Computed values

diamond cubic Si [Fd-3m], Sb on Si's site next to Te on Si's site, charge +1, atom: Te with 6 Si at 2.54 to 3.20 Å and 1 Sb at 3.27 Å, part of the defect | HSE06 ΔSCF on r2SCAN geometries (remark: such values missed their lab check, which had only other elements; one k-point can split like atoms by about 0.3 eV) | Te 3d XPS chemical shift vs. Te on the Si site (q = +2): -1.37 eV